crystal & space group & case & functional & remark & result \\
\hline
2H-MoSe2 (P63/mmc) with I on 6.25% of the Se sites (2.0×10²¹ cm⁻³) & - & bulk layered crystal, periodic array of neutral dopants, at the undoped r2SCAN+rVV10 lattice, no spin-orbit coupling & TASK on r2SCAN+rVV10 geometries & not checked against measurements & share of the conduction band edge on I 5.0 %; spin splitting of the conduction band edge (minority minus majority) 0.127 eV \\
rhombohedral LAO & - & substitutional vanadium impurity at the Al site, total magnetization (μB): 1 for q = +1, 2 for q = 0 & DD-r2SCAN + one-dimensional multiphonon theory with HSE06 coupling & the carrier changes its orbital on the way; from an extrapolated curve; depends on where the coupling is taken; such values missed their lab check badly, and real capture can be far faster & direct multiphonon capture cross-section at 300 K (hole capture at charge 0) 7.7e-23 cm² \\
amorphous In-Zn oxide (In:Zn = 1:5) & - & Zn atom (bonded to 4 O; 3.44 Å from the defect) at an O vacancy holding one H (charge +1; as H on metal; the missing O was bonded to 1 In and 3 Zn; nearest metals Zn at 2.1 Å, Zn at 2.2 Å, Zn at 2.4 Å, In at 2.4 Å and Zn at 3.1 Å) & HSE06 on r2SCAN geometries & such values missed their lab check; a learned potential made the glass & quadrupole coupling C_Q of ⁶⁷Zn 29.9 MHz \\
disilicon dinitride oxide (Si$_{2}$N$_{2}$O) & Cmc2$_{1}$, no. 36 & substitutional B impurity at the Si site, total magnetization (μB): 1 for q = 0, 0 for q = -1 & r²SCAN & such values missed their lab check & effective phonon energy (charge 0, along the 0/-1 configuration coordinate) 51 meV; relaxation energy (charge -1, from the geometry of charge 0) 0.60 eV; Huang Rhys factor (charge -1, from the geometry of charge 0) 7.3; effective phonon energy (charge -1, along the 0/-1 configuration coordinate) 66 meV; emission width at 0 K (electron capture at charge 0) 0.58 eV \\
Br substituting for one Si atom at a depth of 3.4 Å in Si/Ti-terminated TiSi(210) & - & b < c < a setting & rev-vdW-DF2 & - & height of Br above the clean surface's top atoms -3.17 Å; displacement of Br from the lattice site 0.65 Å; distance from Br to the nearest Ti 2.32 Å; Bader charge of Br -0.89 e; largest displacement of a host atom 0.42 Å \\
bare monoclinic HfO2(-111) & - & C atom (in C11H10Co2O5; bonded to O and Co, and to Hf of the surface) of the adsorbed product of the step CCTBA → CO* + C11H10Co2O5* (CCTBA dissociates at its Co-C bond), coverage 0.76 per nm² & r2SCAN on r2SCAN+rVV10 geometries & the product may have lower forms & Bader charge of C (ground state) 0.87 e \\
reaction cyclo[CH2CH2CHCHCH]* → CpH* + H* on Si-terminated ZrSi2(021) (axes c < a < b) & - & - & r2SCAN+rVV10//rev-vdW-DF2 & not checked against measurements & reaction energy (each species adsorbed separately) -0.26 eV \\
wurtzite AlN & P63mc & Hf on Al's site next to Si on Al's site, charge 0, atom: Hf with 4 N at 2.02 to 2.17 Å, part of the defect & HSE06 ΔSCF on r2SCAN geometries & such values missed their lab check, which had only other elements; the frozen core may make Hf's shifts 10 to 20% too large & core-level Hf 4f binding-energy shift (relative to Hf on Al's site at charge +1) -1.42 eV \\
sapphire (aluminum oxide) & - & complex of a substitutional C impurity at the Al site and a substitutional Cl impurity at the O site, minimum-energy configuration at every charge state & r²SCAN & not checked against measurements & transition level above valence band (+1/0) 3.84 eV; pressure coefficient of the transition level's height above the valence band (+1/0) 8 meV/GPa; pressure coefficient of the transition level's depth below the conduction band (+1/0) 42 meV/GPa \\
freestanding (100)-oriented ZrO$_{2}$ thin film 6 cation layers thick, cut from the ferroelectric orthorhombic Pca2_1 phase & - & spontaneous polarization along c, 1×2 cell, bare surfaces, co-doped with 1 Nb (on Zr) and 1 N (on O) per 51 Å², dopants in the subsurface (second) cation plane & r2SCAN+rVV10 & not checked against measurements; the k-mesh can miss a band edge & ionisation energy (face near the dopants) 7.43 eV; ionisation energy (far face) 7.58 eV; electron affinity (face near the dopants) 3.81 eV; electron affinity (far face) 3.96 eV; calculated band gap (counting any surface states) 3.63 eV \\
α-cristobalite SiO$_{2}$(101) with a single-silanol density of 4.9 nm⁻² & - & band of the symmetric C-H stretch of CH3 bonded to C (one mode per cell) at the reacting site after the step O-SiMe3* + ZnEt2 → O-ZnEt* + SiMe3Et (earlier: SiMe3(NMe2) binds at O-H and loses NMe2 as HNMe2), 1.6 nm² supercell & r2SCAN+rVV10 & not checked against measurements; the product may have lower forms & infrared intensity (per cell, field normal to the surface) 0.1 km/mol \\
monoclinic ZrO2 & P21/c & Hf on Zr's site next to Hf on Zr's site, charge 0 & r²SCAN & such values missed their lab check & initial-state O 1s binding-energy shift from the perfect crystal (mean over 2 atoms 1.3 Å from the defect's centre) -0.03 eV; initial-state O 1s binding-energy shift from the perfect crystal (mean over 2 atoms 2.8 Å from the defect's centre) -0.02 eV; initial-state O 1s binding-energy shift from the perfect crystal (mean over 2 atoms 2.9 Å from the defect's centre) -0.01 eV; initial-state O 1s binding-energy shift from the perfect crystal (mean over 2 atoms 3.1 Å from the defect's centre) 0.02 eV; initial-state O 1s binding-energy shift from the perfect crystal (mean over 2 atoms 3.3 Å from the defect's centre) -0.04 eV; initial-state O 1s binding-energy shift from the perfect crystal (mean over 2 atoms 3.9 Å from the defect's centre) -0.02 eV \\
amorphous gallium zinc oxide with an atomic Ga:Zn ratio of 1:1 & - & O atom (bonded to 1 Ga and 2 Zn; to 2 Ga and 2 Zn without the defect; 2.97 Å from the defect) at an O vacancy (charge 0; the missing O was bonded to 2 Ga and 1 Zn; nearest metals Zn at 1.5 Å, Ga at 1.6 Å, Ga at 2.5 Å, Zn at 3.0 Å and Ga at 3.3 Å) & r²SCAN & not checked against measurements; a learned potential made the glass; with the core hole its sign may differ & initial-state O 1s binding-energy shift (relative to its element's mean in the defect-free film) -0.16 eV; initial-state O 1s binding-energy shift (relative to the same atom without the defect) -0.13 eV \\
amorphous In-Ga-Zn-O (In:Ga:Zn = 1:4:1) & - & O atom (bonded to 2 In and 1 Ga; 3.48 Å from the defect) at an O vacancy (charge 0; the missing O was bonded to 2 Ga and 1 Zn; nearest metals Ga at 1.5 Å, Ga at 1.6 Å, Zn at 2.2 Å, Zn at 3.6 Å and Zn at 3.6 Å) & r²SCAN & such values missed their lab check; a learned potential made the glass & quadrupole coupling C_Q of ¹⁷O 5.45 MHz; field-gradient asymmetry η 0.45 \\
surface reaction SiI$_{2}$CH$_{3}$* → CH$_{3}$* + SiI$_{2}$* on C54 TiSi$_{2}$(131) (Si/Ti termination, a < b < c setting) & - & - & rev-vdW-DF2 & this method missed its lab check; only an estimate, as no saddle converged & activation barrier from the adsorbed reactant 1.44 eV \\
P21/c ZrO$_{2}$ with 3.12% of the cations replaced by La and 3.12% by V & - & zero external stress, random alloy modelled by one Zr$_{30}$LaVO$_{64}$ SQS & r2SCAN+rVV10 & - & density 5.773 g/cm³; effective polar phonon frequency 330 cm-1 \\